First-principles data

r2SCAN-D4//ωB97X-D3(BJ) predicts that the product complex of the gas-phase abstraction NbH3Cp2 + Cl → NbH2Cp2 + HCl (doublet) (remark: not checked against measurements) has a H − H(separated reactants) at 298 K of -212.5 kJ/mol.
ωB97M-V/SMD//B3LYP-D4 gives the fourth transition state in the aqueous cleavage of the Si-O bond of Si(CH2CH2CF3)(OH)2-OSiH3 (a cluster model of a low-k film or a silane's monolayer) by HF with H3O⁺ (3 further explicit waters, etchant at 1 mol/L, its parts already together, associative path; at this point: Si-O breaks) a Si–O(leaving group) Wiberg bond index of 0.22, an intrinsic atomic orbital partial charge on the central silicon atom of 1.85 e and an IAO charge on the leaving O of -0.86 e.
hybrid DFT (HSE06) predicts that Zn at the Al position in AlAs (aluminium arsenide) (energetically preferred configuration in each charge state) (remark: not checked against measurements) has a thermodynamic transition level ε(0/-1) relative to the valence band maximum at a hydrostatic volumetric strain of -1.5% of 0.127 eV, a thermodynamic transition level ε(0/-1) relative to the valence band maximum at a hydrostatic volumetric strain of +1.5% of 0.126 eV, an ε(0/-1) − E_VBM at -2% (001) biaxial strain, lowest-energy orientation of 0.121 eV, an ε(0/-1) − E_VBM at +2% (001) biaxial strain, lowest-energy orientation of 0.067 eV, a thermodynamic transition level (0/-1) relative to the valence band maximum, uniaxial stress along [110] giving -1% strain, energetically preferred orientation of 0.110 eV and a thermodynamic transition level (0/-1) relative to the valence band maximum, uniaxial stress along [110] giving +1% strain, energetically preferred orientation of 0.116 eV.
DD-PBE0 predicts that interstitial H in amorphous In-Si-Zn-O with an In:Si:Zn atomic ratio of 3:1:2 (sample #4, 145 atoms) (remark: a learned potential made the glass; the activation energy is too high, to judge by measurements on In-Ga-Zn oxides) has a long-range diffusion barrier relative to the most stable site, q = +1 of 1.14 eV.
harmonic transition-state theory on rev-vdW-DF2 predicts that H transfer from adsorbed CH3CH2CH2 to the Si/Ti-terminated C54-TiSi2(131) surface (unit cell with a < b < c) to give CH3CHCH2* and H* (remark: this method missed its lab check on barriers) has a log10 k_fwd (s⁻¹) at 200 °C of 8.6, a log10 k_fwd (s⁻¹) at 300 °C of 9.6, a log10 k_fwd (s⁻¹) at 400 °C of 10.3 and a log10 of the backward rate constant in site⁻¹ s⁻¹ at 300 °C and unit coverages of 10.3.
HSE06 on r2SCAN geometries predicts that an O atom (bonded to 3 Ga; 3.31 Å from the defect) at an O vacancy (charge +2; the missing O was bonded to 2 Ga and 1 Zn; nearest metals Ga at 1.9 Å, Zn at 2.1 Å, Ga at 2.6 Å, Ga at 3.4 Å and Ga at 3.4 Å) in amorphous In-Ga-Zn-O (In:Ga:Zn = 1:4:1) (remark: such values missed their lab check; a learned potential made the glass; includes a lasting rearrangement of the glass) has a NQCC C_Q for ¹⁷O of 4.72 MHz.
HSE06 ΔSCF on r2SCAN+rVV10 geometries predicts that an N atom (in C9H24HfN3; bonded to 2 C and Hf; one of 2 alike) of the adsorbed product of the step O-H* + Hf(NEtMe)4 → O-Hf(NEtMe)3* + HNEtMe on hydroxylated m-ZrO2(-111) termination (per nm²: 2.3 terminal OH, 2.3 μ-OH, 2.3 H2O) (surface coverage 0.75 nm⁻²) (remark: its lab check passed, but had no case like this; the product may have lower forms) has a binding energy Eb of the nitrogen 1s level with respect to the vacuum level of the surface without adsorbates (calibrated to one measured line) of 402.04 eV.
optB88-vdW//rev-vdW-DF2 predicts that the reaction Sc(Me-amd)Cp2* → Sc(cyclo[CCHCHCHCH])(Me-amd)(Cp)* + H* on Al/Sc-terminated Al3Sc(111) precovered with 2.0 Me-amd per nm² (2.03 nm² cell, Me-amd: N,N'-dimethylacetamidinate) (remark: the same calculation in rev-vdW-DF2 missed its lab check on clean surfaces' barriers) has an intrinsic activation energy of the surface step, from the adsorbed reactant of 1.24 eV.
LAK on r2SCAN geometries predicts that AlAs (F-43m) with a substitutional carbon concentration of 1.4×10²¹ cm⁻³ (6.25% of the aluminum sublattice) (neutral dopants in a periodic supercell, undoped r2SCAN lattice parameters, without SOC) (remark: not checked against measurements) has a computed band gap of the pristine host of 2.167 eV.
DFT (r2SCAN) predicts that an extra F atom in amorphous W2N (mean over cells, at the most stable site) (remark: a most stable site has a host atom moved to another place, and a lower one may have been missed; a learned potential made the glass) has a F coordination number of 4.3.
HSE06 on r2SCAN geometries predicts that an O atom (bonded to 2 Ga; 3.40 Å from the defect) at an O vacancy holding one H (charge -1; as H on metal; the missing O was bonded to 3 Ga; nearest metals Ga at 1.9 Å, Ga at 2.2 Å, Ga at 2.5 Å, Ga at 2.5 Å and Ga at 2.9 Å) in a-InGaO (In:Ga = 1:2) (remark: such values missed their lab check; a learned potential made the glass; metals trap two of the electrons, and in HSE06 such forms are almost never as stable as charge +1; includes a lasting rearrangement of the glass) has a NQCC C_Q for ¹⁷O of -6.70 MHz.
TASK on r2SCAN geometries gives BP (F-43m) with a substitutional selenium concentration of 1.3×10²¹ cm⁻³ (3.12% of the phosphorus sublattice) (neutral dopants in a periodic supercell, undoped r2SCAN lattice parameters, without SOC) (remark: the same calculation in HSE06 missed its lab check) a Fermi level with the valence band maximum set to zero of 1.771 eV, an electron optical mass of 0.401 m0 and an unscreened free-carrier plasma energy of 2.15 eV.